With CCSD(T)//PBE0-D3(BJ), we obtain for the gas-phase reaction BiMe3 + NH3 → BiMe2(NH2) + CH4 (remark: not checked against measurements; the barrier from the reactants' complex may be much higher) a one-step activation enthalpy at 298 K relative to the separated reactants of 184.1 kJ mol⁻¹.
With ωB97M-V//PBE0-D3(BJ), we obtain for the gas-phase reaction ZrCl3(NEt2) → ZrHCl3 + EtN=CHMe (remark: not checked against measurements; the saddle lies below the separated products) a one-step activation enthalpy at 298 K of 165.5 kJ mol⁻¹, a Gibbs free energy of activation at 298 K and 1 bar (one step) of 169 kJ mol⁻¹, a Gibbs free energy of activation at 500 K and 1 bar (one step) of 170 kJ mol⁻¹ and a Gibbs free energy of activation at 700 K and 1 bar (one step) of 170 kJ mol⁻¹.
With PBE0-D3(BJ)//ωB97X-D3(BJ) (ωB97X-V for some structures), we obtain for the vapor-phase oxidative addition (OA) step W(CO)₅ + Si₂H₆ → W(SiH₃)₂(CO)₅ (remark: the same calculation in ωB97M-V missed its lab check on activation energies) a H(TS) − H(separated reactants) at 298 K on the singlet (S = 0) surface of -26.3 kJ mol⁻¹.
With ωB97M-V//PBE0-D3(BJ), we obtain for the gas-phase reaction Ge(NMe2)4 + NH3 → Ge(NH2)(NMe2)3 + HNMe2 (remark: not checked against measurements; the barrier from the reactants' complex may be much higher) a one-step activation enthalpy at 298 K relative to the separated reactants of 123.5 kJ mol⁻¹, a Δ‡G (one step, 298 K, 1 bar, from separated reactants) of 168 kJ mol⁻¹, a Δ‡G (one step, 500 K, 1 bar, from separated reactants) of 198 kJ mol⁻¹ and a Δ‡G (one step, 700 K, 1 bar, from separated reactants) of 227 kJ mol⁻¹.
With r²SCAN-D4//ωB97X-D3(BJ), we obtain for the gas-phase protolysis Ga(C2H5)3 + HCl → Ga(C2H5)2Cl + C2H6 (remark: the same calculation in ωB97M-V missed its lab check on activation energies) a H(TS) − H(separated reactants) at 298 K on the singlet (S = 0) surface of -12.1 kJ mol⁻¹.
Calculations on the gas-phase reaction Mo(OMe)6 + NH3 → Mo(NH2)(OMe)5 + MeOH with r²SCAN-D4//PBE0-D3(BJ) (remark: not checked against measurements; the barrier from the reactants' complex may be much higher) yield a one-step activation enthalpy at 298 K relative to the separated reactants of 74.3 kJ mol⁻¹.
Calculations on the gas-phase reaction PH2(OtBu) → PH + tBuOH with PBE0-D3(BJ) (remark: not checked against measurements; the products need a change of spin) yield a one-step activation enthalpy at 298 K of 251.6 kJ mol⁻¹ and a STS − S_reactants at 298 K and 1 bar, single step of 7 J/(mol K).
With ωB97M-V//PBE0-D3(BJ), we obtain for the gas-phase reaction ZrCl3(NiPr2) → ZrHCl3 + iPrN=CMe2 (remark: not checked against measurements; the saddle lies below the separated products) a one-step activation enthalpy at 298 K of 163.2 kJ mol⁻¹, a Gibbs free energy of activation at 298 K and 1 bar (one step) of 164 kJ mol⁻¹, a Gibbs free energy of activation at 500 K and 1 bar (one step) of 163 kJ mol⁻¹ and a Gibbs free energy of activation at 700 K and 1 bar (one step) of 162 kJ mol⁻¹.
Calculations on the gas-phase reaction Sc(OEt)3 + H2O → Sc(OH)(OEt)2 + EtOH with PBE0-D3(BJ) (remark: not checked against measurements; the saddle lies below the separated products; the reactants first form a complex; the barrier from the reactants' complex may be much higher) yield a one-step activation enthalpy at 298 K relative to the separated reactants of -74.6 kJ mol⁻¹ and an activation entropy at 298 K and 1 bar for a single step, relative to separated reactants of -174 J/(mol K).
Calculations on the gas-phase reaction Ta(iPr)Cl4 → TaHCl4 + propene with ωB97M-V//PBE0-D3(BJ) (remark: not checked against measurements; the saddle lies below the separated products) yield a one-step activation enthalpy at 298 K of 96.3 kJ mol⁻¹, a Gibbs free energy of activation at 298 K and 1 bar (one step) of 101 kJ mol⁻¹, a Gibbs free energy of activation at 500 K and 1 bar (one step) of 103 kJ mol⁻¹ and a Gibbs free energy of activation at 700 K and 1 bar (one step) of 105 kJ mol⁻¹.
With ωB97M(2)//PBE0-D3(BJ), we obtain for the gas-phase reaction GeMe3(NiPr2) → GeHMe3 + iPrN=CMe2 (remark: not checked against measurements) a one-step activation enthalpy at 298 K of 296.8 kJ mol⁻¹.
With r²SCAN-D4//ωB97M-V, we obtain for the gas-phase reaction Pb(OMe)2 → PbH(OMe) + HCHO (remark: not checked against measurements; the saddle lies below the separated products) a one-step activation enthalpy at 298 K of 119.2 kJ mol⁻¹.
With ωB97M-V//ωB97X-D3(BJ), we obtain for the gas-phase addition Ta((CH3)3CN)(N(CH3)2)3 + SiH4 → TaH(SiH3NC(CH3)3)(N(CH3)2)3 (remark: not checked against measurements) a H(TS) − H(separated reactants) at 298 K on the singlet (S = 0) surface of 42.2 kJ mol⁻¹.
With r²SCAN-D4//PBE0-D3(BJ), we obtain for the gas-phase reaction HfF4 + H2S → HfF3(SH) + HF (remark: not checked against measurements; the saddle lies below the separated products; the barrier from the reactants' complex may be much higher) a one-step activation enthalpy at 298 K relative to the separated reactants of 38.3 kJ mol⁻¹.
With PW6B95-D3(BJ)//ωB97X-D3(BJ), we obtain for the vapor-phase oxidative addition (OA) step RhCl(CO) + CH₃OH → RhH(CH₃O)Cl(CO) (remark: the same calculation in ωB97M-V missed its lab check on activation energies) a H(TS) − H(separated reactants) at 298 K on the singlet (S = 0) surface of 38.0 kJ mol⁻¹.
With PBE0-D3(BJ)//ωB97X-D3(BJ), we obtain for the gas-phase abstraction pathway from WCl₆ + CH₃ to WCl₅ + CH₃Cl (remark: the same calculation in ωB97M-V missed its lab check on activation energies; strong spin-orbit coupling is left out) a Δ‡H at 298 K (doublet PES, referenced to separated reactants) of -10.5 kJ mol⁻¹.
With ωB97M-V//ωB97X-D3(BJ), we obtain for the gas-phase oxidative addition PtCl2(CO)2 + SiH2Cl2 → Pt(SiH2Cl)Cl3(CO)2 (remark: this method missed its lab check on activation energies; part of the path wasn't followed, so the barrier may be higher) a H(TS) − H(separated reactants) at 298 K on the singlet (S = 0) surface of 187.4 kJ mol⁻¹.
Calculations on the gas-phase reaction AlH2(vinyl) → AlH + C2H4 with CCSD(T)//ωB97M-V (remark: not checked against measurements) yield a one-step activation enthalpy at 298 K of 278.0 kJ mol⁻¹.
Calculations on the gas-phase reaction ScMe3 + NH3 → ScMe2(NH2) + CH4 with ωB97M(2)//PBE0-D3(BJ) (remark: not checked against measurements; the reactants first form a complex; the barrier from the reactants' complex may be much higher) yield a one-step activation enthalpy at 298 K relative to the separated reactants of -62.8 kJ mol⁻¹.
Calculations on the reaction of SiH₂Cl₂ with CH₃OH to form SiHCl₂OCH₃ and H₂ in the gas phase with CCSD(T)//ωB97X-D3(BJ) (remark: the same calculation in ωB97M-V missed its lab check on activation energies) yield a H(TS) − H(separated reactants) at 298 K on the singlet (S = 0) surface of 116.5 kJ mol⁻¹.
With r²SCAN-D4//PBE0-D3(BJ), we obtain for the gas-phase reaction MoCp(allyl)(CO)2 + H2 → Mo(allyl)H(CO)2 + CpH (remark: not checked against measurements; the saddle lies below the separated products; oxidative addition wasn't searched) a one-step activation enthalpy at 298 K relative to the separated reactants of 214.2 kJ mol⁻¹.
With r²SCAN+rVV10//PBE0-D3(BJ), we obtain for the gas-phase reaction Al(N(CH3)2)2(iPr-amd) → Al(CH3CH(CH3)NC(CH2)NCH(CH3)CH3)(N(CH3)2) + HN(CH3)2 (iPr-amd: N,N'-diisopropylacetamidinate) (remark: the same calculation in ωB97M-V missed its lab check on main-group barriers; the saddle lies below the separated products) a ΔH‡(298 K), single step of 156.1 kJ mol⁻¹.
Calculations on the gas-phase reaction Rh(EtCp)(chd) → Rh(cyclo[CH2CHCHCHCHCH]) + EtCpH (EtCpH: 1-ethylcyclopentadiene, chd: 1,3-cyclohexadiene) with CCSD(T)//PBE0-D3(BJ) (remark: the same calculation in ωB97M-V missed its lab check on main-group barriers; the saddle lies below the separated products) yield a ΔH‡(298 K), single step of 301.7 kJ mol⁻¹.
Calculations on the gas-phase reaction ZnCl(NEt2) → ZnHCl + EtN=CHMe with ωB97M-V//PBE0-D3(BJ) (remark: not checked against measurements) yield a one-step activation enthalpy at 298 K of 176.6 kJ mol⁻¹, a Gibbs free energy of activation at 298 K and 1 bar (one step) of 176 kJ mol⁻¹, a Gibbs free energy of activation at 500 K and 1 bar (one step) of 175 kJ mol⁻¹ and a Gibbs free energy of activation at 700 K and 1 bar (one step) of 174 kJ mol⁻¹.
Calculations on the gas-phase reaction BiH2(OtBu) → BiH + tBuOH with ωB97M(2)//PBE0-D3(BJ) (remark: not checked against measurements; the products need a change of spin) yield a one-step activation enthalpy at 298 K of 145.6 kJ mol⁻¹.
Calculations on the gas-phase reaction HfCpCl3 + SiF(OSiH3)3 → HfCl3F + Si(OSiH3)3(cyclo[CHCHCHCHCH]) (second reactant: a molecular model of a fluoride; surface modeled: silica) with PBE0-D3(BJ)//ωB97X-D3(BJ) (remark: not checked against measurements) yield a H(TS) − H(separated reactants) at 298 K on the singlet (S = 0) surface of 163.5 kJ mol⁻¹.
Calculations on the gas-phase reaction SnEt4 → SnHEt3 + C2H4 with PBE0-D3(BJ) (remark: not checked against measurements) yield a one-step activation enthalpy at 298 K of 304.6 kJ mol⁻¹ and a STS − S_reactants at 298 K and 1 bar, single step of -2 J/(mol K).
Calculations on the gas-phase reaction SnMe3(NHEt) → SnHMe3 + HN=CHMe with PBE0-D3(BJ) (remark: not checked against measurements) yield a one-step activation enthalpy at 298 K of 233.3 kJ mol⁻¹ and a STS − S_reactants at 298 K and 1 bar, single step of -15 J/(mol K).
Calculations on the gas-phase reaction Rh(EtCp)(C2H4)2 + NH3 → Rh(NH2)(C2H4)2 + EtCpH with r²SCAN-D4//PBE0-D3(BJ) (remark: not checked against measurements; the saddle lies below the separated products; the barrier from the reactants' complex may be much higher) yield a one-step activation enthalpy at 298 K relative to the separated reactants of 140.4 kJ mol⁻¹.
Calculations on the gas-phase reaction ZnH(SMe) → Zn + MeSH with CCSD(T)//PBE0-D3(BJ) (remark: not checked against measurements) yield a one-step activation enthalpy at 298 K of 246.1 kJ mol⁻¹.
With r²SCAN-D4//PBE0-D3(BJ), we obtain for the gas-phase reaction Ga(dmap)3 + H2O → Ga(OH)(dmap)2 + Hdmap (dmap: 1-dimethylamino-2-propoxo) (remark: not checked against measurements; the barrier from the reactants' complex may be much higher) a one-step activation enthalpy at 298 K relative to the separated reactants of -1.0 kJ mol⁻¹.
With r²SCAN-D4//ωB97X-D3(BJ), we obtain for the gas-phase reaction SiCl(CH3)3 + Si(OH)2(OSiH3)2 → Si(CH3)3(OSi(OH)(OSiH3)2) + HCl (second reactant: a molecular model of a geminal silanol; surface modeled: silica) (remark: not checked against measurements) a H(TS) − H(separated reactants) at 298 K on the singlet (S = 0) surface of 95.7 kJ mol⁻¹.